With r2SCAN, we obtain for W2Al3Ge (Amm2) a formation energy of 0.03 eV/atom. Calculations on Cd substituting for Al in Sc4InAlN6 (P2/m) (1 in 4) with r2SCAN+rVV10+SOC (remark: doubtful: it includes the strain energy of another functional's geometry) yield a substitution energy of 4.35 eV. With PBEsol, we obtain for a neutral Au vacancy (site 2 of 3) in MnAu5Cu2 (Pbam) (32-atom cell) a density of states within about 0.4 eV of the Fermi level of 0.362 states/eV per atom, a spin polarisation near the Fermi level of -20.98 %, a net spin moment of the cell of 16.76 μB and a largest spin moment on one atom of 3.986 μB. With LDA, we obtain for the (11-20) surface plane of ordered Cd0.5Hg0.5O (R-3m) (film thickness 7.0 Å) an electron affinity of 4.51 eV.